Within PBEsol, the (11-20) surface of WC-type NbN (film thickness 5.9 Å) is found to have a near-Fermi-level density of states (DOS, window half-width ≈ 0.2 eV) of 0.604 states/eV per atom.
A (111) film of NiAg3 (about 9 Å thick) was studied in LDA (VWN) (remark: doubtful), where its near-Fermi-level density of states (DOS, window half-width ≈ 0.2 eV) equals 0.528 states/eV per atom.
The (001) surface of Ca2CuO3 in Immm (6.0 Å film) was studied in LDA+U (remark: doubtful), where its near-Fermi-level density of states (DOS, window half-width ≈ 0.2 eV) equals 0.108 states/eV per atom.
A (101) slab of Hg (thickness ≈ 12 Å) was studied in PBE (remark: doubtful), where its near-Fermi-level density of states (DOS, window half-width ≈ 0.2 eV) equals 0.206 states/eV per atom.
Within PBEsol, rutile-type RuO2 is found to have a near-Fermi-level density of states (DOS, window half-width ≈ 0.2 eV) of 0.563 states/eV per atom.
Within PBEsol, the (111) surface of Be3Mn in Pm-3m, cubic (film thickness 5.6 Å) is found to have a near-Fermi-level density of states (DOS, window half-width ≈ 0.2 eV) of 0.670 states/eV per atom, a near-E_F spin polarization of -39.19 % and a largest single-site spin moment (m_max) of 1.082 Bohr magnetons.
Within PBEsol, a (10-10) slab of Ta2C (thickness ≈ 11 Å) is found to have a near-Fermi-level density of states (DOS, window half-width ≈ 0.2 eV) of 0.690 states/eV per atom.
The (100) surface of TaNbN in P4/nmm, tetragonal (film thickness 6.2 Å) was studied in PBE, where its near-Fermi-level density of states (DOS, window half-width ≈ 0.2 eV) equals 0.809 states/eV per atom.
Within PBE, HfSe2 in P63/mmc (remark: doubtful) is found to have a near-Fermi-level density of states (DOS, window half-width ≈ 0.2 eV) of 0.157 states/eV per atom.
Within PBE+D3(BJ), the (110) surface of β-brass (CuZn) in Pm-3m (8.2 Å film) is found to have a near-Fermi-level density of states (DOS, window half-width ≈ 0.2 eV) of 0.340 states/eV per atom.
The (100) surface of orthorhombic PdSe2 (film thickness 12.6 Å) was studied in PBE, where its near-Fermi-level density of states (DOS, window half-width ≈ 0.2 eV) equals 0.471 states/eV per atom.
2H-TaS2 in P63/mmc was studied in LDA (VWN), where its near-Fermi-level density of states (DOS, window half-width ≈ 0.2 eV) equals 0.766 states/eV per atom.